Simulation summary

| crystal | space group | system | theory | remark | result |
|---|---|---|---|---|---|
| In₃GaTe₂Se₂ | P3m1, #156 | Hg dopant on an In site (next to 1 In and 3 Te), 1 out of 12 | PBE+D4 | doubtful: the moment doesn't fit the electron count, so bands are partly filled on this k-mesh | calculated highest occupied to lowest unoccupied eigenvalue gap 0.000 eV |
| HfSiC2 | P1 | P substituting for C (site 6 of 8), 1 in 16 | optB88-vdW | - | calculated highest occupied to lowest unoccupied eigenvalue gap 0.000 eV |
| Ge₁₃Si₃ | Cm, #8 | neutral missing Ge atom (site 12 of 13), 32-atom supercell | GGA-PBE | - | calculated highest occupied to lowest unoccupied eigenvalue gap 0.000 eV |
| SrLa₂S₂Se₂ | Cc, #9 | P dopant on a S site (site 1 of 2), 12.5% P-doped | GGA-PBEsol | - | calculated highest occupied to lowest unoccupied eigenvalue gap 0.000 eV |
| Sr₂ZrTiO₆ | I4/m, #87 | neutral missing Sr atom, 40-atom supercell | PBE0 | - | calculated highest occupied to lowest unoccupied eigenvalue gap 0.000 eV; total spin moment per cell 2 Bohr magnetons; largest single-site spin moment (m_max) 0.134 Bohr magnetons |
| Mo4S3Se3Te2 | P3m1 | Sb substituting for Mo (site 2 of 4), 8.33% Sb | optB88-vdW | doubtful: the moment doesn't fit the electron count, so bands are partly filled on this k-mesh | calculated highest occupied to lowest unoccupied eigenvalue gap 0.000 eV |
| WSSe | P6̄m2, #187 | neutral S on the W site (next to 6 S), 24-atom supercell | B3LYP | - | calculated highest occupied to lowest unoccupied eigenvalue gap 1.101 eV |
| RbSn₂AsBr₂ | P6̄m2, #187 | - | r²SCAN | - | calculated highest occupied to lowest unoccupied eigenvalue gap 0.035 eV |